First-principles data

r2SCAN meta-GGA predicts that NiRh2(110) surface (space group Immm) has a surface energy per unit area of 2.0 J m-2. r²SCAN+rVV10 predicts that AuIn2AlAs2Te2(001) surface (space group P-4m2) has a surface energy per unit area of 0.1 J m-2. r2SCAN meta-GGA gives LuHfTaNbC4(111) surface (space group P2/m) a surface energy per unit area of 1.6 J m-2. r2SCAN meta-GGA predicts that MnPd15S16(20-1) surface (space group C2/m) has a surface energy per unit area of 1.0 J m-2.